{"formula": "amorphous LaAlO3 network", "case": "reaction Al-O + H2O → Al-OH + H-O of one molecule with one Al-O bond, at one 1.76 Å bond picked for a low transition state and for a low product, with the attacked Al bonded to 4 O, and the leaving O to 2 Al and 1 La at angles of 95° and 121° to the bond", "xc": "PBE0-D3(BJ) on r²SCAN+rVV10 geometries", "remark": "a learned potential made the glass", "calculated Γ-point band gap of the cell before the molecule is introduced [eV]": 6.00, "calculated zone-centre energy gap of the cell before the neighbouring molecule reacts [eV]": 6.05}
{"formula": "amorphous SrTiO3 network", "case": "reaction Ti-O + HCl → Ti-Cl + H-O of one molecule with one Ti-O bond, for cleavage of one typical 1.83 Å bond between the Ti under attack (bound to 5 O) and the departing O (bound to 2 Ti and 2 Sr, at 90°, 94° and 129° to that bond)", "xc": "PBE0-D3(BJ) on r²SCAN+rVV10 geometries", "remark": "a learned potential made the glass; the molecule falls apart with no barrier; the attacked bond doesn't fully break", "calculated Γ-point band gap of the product supercell [eV]": 5.50}
{"formula": "amorphous TiO2 network", "case": "reaction Ti-O + CH3OH → Ti-OCH3 + H-O of one molecule with one Ti-O bond, scission of a representative 1.95 Å bond, with 6 O around the attacked titanium and 3 Ti around the leaving oxygen, whose other bonds lie 107° and 135° from it", "xc": "PBE0-D3(BJ) on r²SCAN+rVV10 geometries", "remark": "a learned potential made the glass; the attacked bond doesn't fully break; a higher saddle may lie on the way", "calculated Γ-point band gap of the cell at the transition state [eV]": 4.82}
{"formula": "amorphous Si4O5N2 network", "case": "reaction Si-O + HCl → Si-Cl + H-O of one molecule with one Si-O bond, for one 1.63 Å Si–O bond selected for low transition-state energy, attacked Si coordinated by 3 O and 1 N, leaving O by 2 Si, Si–O–Si angle 131°", "xc": "PBE0-D3(BJ) on r²SCAN+rVV10 geometries", "remark": "a learned potential made the glass", "calculated Γ-point band gap of the cell before the molecule is introduced [eV]": 5.80, "calculated zone-centre energy gap of the cell before the neighbouring molecule reacts [eV]": 5.81}
{"formula": "amorphous GeSe network", "case": "reaction Ge-Ge + CH3OH → Ge-OCH3 + H-Ge of one molecule with one Ge-Ge bond, a 2.52-Å bond chosen so that both the transition state and the product are low in energy, with 3 Se and 1 Ge on the attacked Ge and 2 Se and 2 Ge on the leaving Ge at 96°, 102° and 140° to the bond", "xc": "PBE0-D3(BJ) on r²SCAN+rVV10 geometries", "remark": "a learned potential made the glass", "calculated Γ-point band gap of the cell before the molecule is introduced [eV]": 1.97, "calculated zone-centre energy gap of the cell before the neighbouring molecule reacts [eV]": 1.93, "calculated Γ-point band gap of the product supercell [eV]": 1.86}
{"formula": "amorphous Al2SiO5 network", "case": "reaction Al-O + HCl → Al-Cl + H-O of one molecule with one Al-O bond, scission of a representative 1.91 Å bond, with 6 O around the attacked aluminum and 3 Al around the leaving oxygen, whose other bonds lie 95° and 164° from it", "xc": "r²SCAN+rVV10", "remark": "a learned potential made the glass", "calculated Γ-point band gap of the cell before the molecule is introduced [eV]": 4.53}